step Ti(CH3)* + H* → Ti* + CH4* on the N/Ti-terminated TiN(100) surface by RPBE//rev-vdW-DF2 (remark: the saddle is only one stage's, and another may be higher; a lower minimum lies just before the saddle; DFT didn't follow the whole path) => activation energy relative to the separately adsorbed reactants 0.07 eV
gas-phase ion-pair formation e⁻ + Ta(NtBu)(NMe2) → Ta(NMe2)⁻ + NtBu⁺ (rearranged) + e⁻ by PBE0-D3(BJ)//ωB97X-D3(BJ) (remark: not checked against measurements) => Eth (thermochemical, 0 K) 11.46 eV
gaseous GaHF, name: fluorohydridogallium by r²SCAN-D4//ωB97X-D3(BJ) (remark: not checked against measurements) => vertical IE 9.19 eV, IE_ad 8.08 eV, vertical electron affinity EA_v 1.23 eV, adiabatic electron affinity Eea 1.60 eV, VDE of the anion 1.85 eV
amorphous Al2SiO5, one N2 molecule, at one cell's lowest site, centred 2.6 Å from the nearest atom of the undisturbed glass, closest contact N to O 2.67 Å by r²SCAN on r²SCAN+rVV10 geometries (remark: not checked against measurements; a learned potential made the glass) => incorporation energy E_inc (free-gas reference, negative means bound) 0.40 eV
zincite (zinc oxide), Cu_Zn-F_O, charge +1, spin 1/2, about Cs symmetry, nucleus: O with 4 Zn at 1.97 to 1.98 Å, 5.05 Å from the atom with the most spin by r²SCAN on HSE06 geometries (remark: in a test radical the isotropic part was over 25% off the all-electron value) => ¹⁷O isotropic hyperfine coupling constant -2.13 MHz, ¹⁷O axial hyperfine parameter b with A∥ = a + 2b -1.24 MHz
a-InGaZnO (In:Ga:Zn = 1:1:2), O atom (neighbours Zn at 1.88 Å (which has 3 O), Zn at 1.93 Å (5 O), Zn at 1.94 Å (4 O); 3.32 Å from the defect) at an O vacancy (charge 0; the missing O was bonded to 2 In and 2 Zn; nearest metals Zn at 1.7 Å, In at 2.0 Å, In at 2.1 Å, Zn at 2.4 Å and In at 3.2 Å) by LAK ΔSCF on r²SCAN geometries (remark: not checked against measurements; a learned potential made the glass) => EB(O 1s) − ⟨EB(O 1s, defect-free film)⟩ -1.17 eV
CsCl-type LiPd (space group Pm-3m, No. 221), r2SCAN-optimized geometry by r²SCAN + Boltzmann transport with a constant relaxation time (remark: this method missed its lab check on Hall coefficients for a constant mean free path) => weak-field ordinary Hall coefficient at 295 K -1.45 ×10⁻¹⁰ m³/C
amorphous Ga-Zn oxide (Ga:Zn = 1:2), Ga atom (bonded to 4 O; 3.67 Å from the defect) (the lower in coupling of 2 such) at an O vacancy holding one H (charge -1; as H on metal; the missing O was bonded to 2 Ga and 2 Zn; nearest metals Ga at 1.8 Å, Zn at 2.6 Å, Zn at 2.8 Å, Zn at 3.3 Å and Zn at 3.4 Å) by HSE06 on r²SCAN geometries (remark: such values missed their lab check; a learned potential made the glass; metals trap two of the electrons, and in HSE06 such forms are almost never as stable as charge +1; includes a lasting rearrangement of the glass) => ⁷¹Ga quadrupolar coupling constant C_Q -11.8 MHz
β-Ga2O3 (space group C2/m), Hf on Ga's site, octahedral Ga site, charge +1, no free-carrier scattering, 1e20 defects/cm³, averaged over directions by r²SCAN + T-matrix and Boltzmann transport (remark: this method missed its lab check on dopants that give free carriers; the defect's scattering is probably a little low) => LTC at 300 K with the defect modelled solely by changes in interatomic force constants 17.3 W/(m·K)
oxygen vacancy (V_O) in amorphous indium gallium zinc oxide with In:Ga:Zn = 2:3:1, structure 6, 174 atoms per cell, EF = EC, μ = ½E(O2) by DFT-HSE06 (remark: a learned potential made the glass; not checked against measurements) => minimum formation energy among the sites for charge +2 2.14 eV, minimum formation energy among the sites for charge 0 2.49 eV
non-crystalline Ga-Zn oxide of metal composition Ga:Zn = 1:5, O atom (bonded to 1 Ga and 3 Zn; 3.54 Å from the defect) at an O vacancy holding one H (charge -1; as H on metal; the missing O was bonded to 1 Ga and 2 Zn; nearest metals Zn at 1.8 Å, Zn at 2.1 Å, Zn at 2.7 Å, Zn at 2.7 Å and Ga at 2.9 Å) by LAK on r²SCAN geometries (remark: such values missed their lab check; a learned potential made the glass; metals trap two of the electrons, and in HSE06 such forms are almost never as stable as charge +1) => ¹⁷O quadrupolar coupling constant C_Q -2.96 MHz
Ru(0001) (clean surface), surface Ru atom (bonded to H and 9 Ru; level with the adsorbate-free surface's top heavy atom; one of 4 alike) beside reacted Ru(EtCp)2 (split into C14H16Ru (on Ru) and 2 × H (on Ru)), adsorbate coverage of 0.99 per nm² by r²SCAN on r²SCAN+rVV10 geometries (remark: other products may be lower) => Bader charge on Ru in the ground state 0.00 e, q_Bader(Ru) with the core hole (hole charge included) -0.28 e, initial-state Ru 3d5/2 CLS range over like atoms (max − min) 0.08 eV
Si2N• center near the Si3N4/Si(001) interface, located in Si, interface 2 at a distance of 0.1 Å by DFT-r2SCAN (remark: one site in one model; shallow levels aren't counted) => thermodynamically stable charge state across the entire band gap of Si -1 e
gas-phase reaction Ir(MeCp)(cod) → IrH(cod) + cyclo[C(CH2)CHCHCHCH], cod: 1,5-cyclooctadiene by r²SCAN-D4//PBE0-D3(BJ) (remark: not checked against measurements) => enthalpy of reaction at 298 K 346.3 kJ mol⁻¹
gas-phase reaction CoCl2(NMe3) → CoCl2 + NMe3 by a collision-limit estimate on PBE0-D3(BJ) (remark: not checked against measurements) => maximum possible log10 k∞ at 200 °C, k∞ in s⁻¹ 3.8, maximum possible log10 k∞ at 300 °C, k∞ in s⁻¹ 6.1, maximum possible log10 k∞ at 400 °C, k∞ in s⁻¹ 7.7
Cu(cyclo[CH2CH2CHCHCH2CHCHCH])(hfac) adsorbed on Cu(111), hfac: hexafluoroacetylacetonate by rev-vdW-DF2 (remark: this method missed its lab check; some starts fell apart, so it may be short-lived) => energy of formation from Cu(s), CH4(g), H2O(g), HF(g) and H2(g) 17.56 eV